First-principles data

We ran HSE06 on a Pb_Si center in Ca2Pd6Si (calcium palladium silicide) (R-3m, No. 166) (site fraction 1/4) and found that its mean density of states in a window of roughly ±0.4 eV centred on EF is 0.198 states/eV per atom.